DD-r2SCANH predicts that LaBiAl<sub>2</sub>O<sub>6</sub> (P-3m1) has a theoretical bandgap energy of 3.98 eV.